| crystal | symmetry | case | functional | work function Φ [eV] |
|---|---|---|---|---|
| Cu5In(100) surface | Cmmm, no. 65 | 5.7 Å film | PBEsol | 4.5 |
| W5As4 | - | (110) slab, about 14 Å thick | rVV10 | 4.3 |
| Mg3AgCu2(110) surface | P4/mmm, no. 123 | 4.4 Å film | r2SCAN | 3.7 |
| Au5AgZn4(110) surface | P4/mmm, no. 123 | 4.3 Å film | LDA | 4.5 |
| Zr3IrNi2Zn3(10-10) surface | P-62m, no. 189 | 6.1 Å film | HSE06 | 3.6 |
| AuIn(10-10) surface | P63/mmc, no. 194 | 7.4 Å film | HISS+SOC | 4.0 |
| CoTeI | - | isolated sheet | PBEsol | 5.0 |
| LaIr2Al2 | - | (100) slab, about 8 Å thick (on the ordered crystal's own axes), with Cd for the outermost Al | HSE06 | 3.9 |
| Ta4W3(010) surface | Cm, no. 8 | 8.0 Å film | r2SCAN | 4.0 |
| Sc4Ru3Fe(100) surface | I4/mmm, no. 139 | 8.9 Å film | PBEsol | 4.1 |
| Pd4Cu3Al2 | P-3m1 | (10-11) surface, 9.9 Å film | HSE06 | 4.3 |
| LaRu2B2 | - | (010) film, about 9 Å thick | HSE06 | 3.9 |
| Hf2Ge(101) surface | I4/mcm, no. 140 | 4.1 Å film | LDA | 3.8 |
| NbS2 | R3m, no. 160 | isolated sheet, 2 layers | HISS | 5.5 |
| AuAl | Pnma | (100) surface, 15.5 Å film | r²SCAN+SOC | 4.4 |
| Ti3Ni3Ge2Si(10-10) surface | P-62m, no. 189 | 21.3 Å film | BEEF-vdW | 3.9 |
| MgNbCo2 | Fm-3m | (110) surface, 8.4 Å film | HSE06 | 4.3 |
| Mg3Y3Cu2Ga | P-62m | (10-10) surface, 12.9 Å film | r2SCAN | 3.2 |
| HfNb2B4(100) surface | Immm, no. 71 | 7.9 Å film | LDA | 4.3 |
| Ca2Ag | I4/mcm | (100) surface, 14.8 Å film | HSEsol+SOC | 2.6 |
| Hf2TiN(100) surface | Immm, no. 71 | 11.3 Å film | r2SCAN | 2.9 |
| Hf3TaS2Se6 | P2/m, no. 10 | isolated sheet, 1 layer | BEEF-vdW | 5.2 |
| MgYAu4Zn2 | R-3m | (11-20) surface, 6.7 Å film | HSE06 | 4.1 |
| Mg3Y3CuSi2(10-10) surface | P-62m, no. 189 | 12.4 Å film | HSE06 | 3.0 |